DFT results

Formula	Symmetry	Case	Method	Remark	Result
gas-phase reaction SnH2(py) → SnH2 + pyridine	-	py: pyridine	ωB97M(2)//PBE0-D3(BJ)	not checked against measurements	BDE at 298 K 95.7 kJ mol⁻¹
zinc-blende AlAs	F-43m	Be on Al's site, charge -1, Td symmetry, atom: the defect's Be, with 4 As as neighbours	r2SCAN	-	on-site force constant along the stiffest axis (all other atoms fixed) 6.26 eV/Å²; middle eigenvalue of the on-site force-constant matrix with all other atoms held fixed 6.25 eV/Å²; on-site IFC (softest axis, other atoms fixed) 6.25 eV/Å²
gaseous Co(iPr-amd)⁻	-	quartet, anion of: (N,N'-diisopropylacetamidinato)cobalt	PBE0-D3(BJ)//ωB97X-D3(BJ)	the doublet is spin-contaminated, so the true gap may differ much; a ground state's spin is unsure	E_el(doublet) − E_el(quartet) 0.30 eV
the reaction CH3O* → CH3* + O* on Ni-terminated δ-Ni2Si(100) (axes b < a < c)	-	-	rev-vdW-DF2	-	C-O bond length in the transition state (breaking bond) 1.86 Å; absolute value of the transition-state imaginary frequency, frozen slab 523 cm-1; net Bader charge of the adsorbate at the transition state -0.94 e; ZPE correction to the forward barrier -0.11 eV
SrPdGa₃	No. 63	structure optimized with r2SCAN, axes chosen so that b > a > c	HSE06 + Boltzmann transport with a constant relaxation time	the same calculation in r2SCAN missed its lab check on Hall coefficients for a constant mean free path; a component's sign depends on the scattering that is assumed	weak-field ordinary Hall coefficient at 295 K with the magnetic field along the a axis 2.06 ×10⁻¹⁰ m³/C; low-field Hall coefficient R_0 for H ∥ b at T = 295 K -0.128 ×10⁻¹⁰ m³/C; ordinary part of the weak-field Hall coefficient at 295 K for H//c (R_H < 0 if electron-like) -2.01 ×10⁻¹⁰ m³/C; directionally averaged low-field Hall coefficient R_0 at T = 295 K -0.026 ×10⁻¹⁰ m³/C
the second transition state in the aqueous cleavage of the Si-O bond of Si(OSiH3)2(OH)-OSiH3 (a cluster model of SiO2) by water (helped by H3PO4)	-	3 further explicit waters, etchant at 1 mol/L, associative path; at this point: Si-O breaks and 2 H transfers	ωB97M-V/SMD//B3LYP-D4	-	Wiberg bond index of the Si–O bond to the leaving group 0.49; IAO atomic charge at the Si centre 1.86 e; net atomic charge of the leaving O from IAO population analysis -0.97 e
single Cu atom on suspended 1H-MoS₂ monolayer with a 21.8° 5-7 tilt grain boundary having Mo-Mo bonds	-	-	HSE06+rVV10 on r2SCAN+rVV10 geometries	the same calculation in r2SCAN+rVV10 missed its lab check	adsorption energy at the most stable site, relative to the isolated atom (positive = bound) 3.56 eV; relative energy of the permeation transition state (reference: isolated atom) -2.38 eV; lowest-energy-site energy with respect to an adatom on the pristine monolayer -2.19 eV; energy relative to an adatom on the pristine sheet at the transition state for passing through -1.01 eV
gas-phase ion-pair formation e⁻ + SnMe3(OPh) → SnMe2(OPh)⁺ (rearranged) + CH3⁻ + e⁻	-	-	ωB97M-V//ωB97X-D3(BJ)	not checked against measurements	0 K thermochemical limit for the reaction 9.42 eV
rutile TiO₂	-	H interstitial (Hᵢ), charge 0, spin 1/2, about C1 symmetry, nucleus: Ti with 6 O at 1.88 to 2.02 Å, 2.83 Å from the atom with the most spin	PBEsol on HSE06 geometries	hardly checked against measurements for such a metal; much of the isotropic part may be the PAW potential's error; the orbital term is left out, and may be large	isotropic hyperfine parameter a for ⁴⁷Ti 5.22 MHz
monoclinic HfO₂	No. 14	Si interstitial (Siᵢ)	HSE06	a further charge may be stable; a lower state may be missing; this method missed its lab check	most positive stable charge state 4 e; lower end of the stable charge-state range 0.00 e
reduced-density amorphous InGaZnO₄ (ρ = 4.75 g cm⁻³)	-	O atom (bonded to 2 In and 1 Zn; 3.24 Å from the defect) at interstitial H (charge -1; as H on metal; nearest metals Ga at 1.6 Å, In at 2.2 Å, Zn at 3.5 Å, Zn at 3.8 Å and In at 4.0 Å)	r2SCAN	not checked against measurements; a learned potential made the glass; usually not the lowest form at this charge; without the cell's charged background, about 0.2 eV higher per unit of positive charge; with the core hole its sign may differ	initial-state O 1s core-level binding energy shift relative to the O average in the defect-free film -0.59 eV; initial-state oxygen 1s core-electron binding energy minus that of the same atom without the defect -0.08 eV
In-Ga-O in the amorphous phase (In:Ga at. ratio 1:1)	-	In atom (bonded to 6 O; 3.97 Å from the defect) at an O vacancy holding one H (charge +1; as H on metal; the missing O was bonded to 2 In and 1 Ga; nearest metals In at 1.8 Å, In at 2.0 Å, Ga at 2.8 Å, In at 3.6 Å and Ga at 3.7 Å)	r2SCAN	such values missed their lab check, which had only other elements; a learned potential made the glass; includes a lasting rearrangement of the glass	indium-115 quadrupolar coupling C_Q 239 MHz; asymmetry parameter of the nuclear quadrupole interaction 0.42
cubic diamond (C)	-	substitutional Sn dopant (Sn_{C}), charge 0, atom: C with 4 C at 1.54 to 1.57 Å, 3.0 Å from the defect	PBEsol ΔSCF on r2SCAN geometries	such values missed their lab check	C 1s XPS chemical shift relative to the defect-free host 0.10 eV
Al_3/TiN(111)-Ti (clean surface, Ti-terminated)	-	lowest-energy structure found, unreacted with the surface	RPBE	the same calculation in r2SCAN+rVV10 missed its lab check; the program warned about an electronic state; the slab's magnetism may be an artefact	energy per atom to break the cluster up completely into isolated adatoms on the surface 0.39 eV; energy to remove one atom from the cluster as an isolated adatom 0.83 eV
bare W(110)	-	reaction HfCp(NMe2)3 → Hf(C5H5)(NMe2)2* + NMe2* (HfCp(NMe2)3 = (cyclopentadienyl)tris(dimethylamido)hafnium) at a full inhibitor layer of diethyl sulfide (bound by Et2S → C2H5S* + C2H5*; 2.7 per nm²), 1.48 nm² cell	r2SCAN+rVV10	not checked against measurements; from a constrained structure, not a true saddle; the inhibitors move aside, over an unknown barrier	ΔE‡ relative to the separated reactants 1.93 eV; barrier height measured from the adsorbed state 2.71 eV; E_TS(inhibited) − E_TS(uninhibited), each at its best site 4.89 eV
gaseous MoBr2(CO)	-	name: dibromo(carbonyl)molybdenum	binary-encounter-Bethe (BEB) theory on Hartree-Fock orbitals with an ωB97M-V threshold	not checked against measurements; Hartree-Fock's electronic state may differ from DFT's	total ionization cross section at an incident electron energy of 70 eV 15.1 Å²; total ionization cross section at an incident electron energy of 100 eV 14.5 Å²; total ionization cross section at an incident electron energy of 200 eV 11.3 Å²; total ionization cross section at an incident electron energy of 500 eV 6.58 Å²; total ionization cross section at an incident electron energy of 1000 eV 3.98 Å²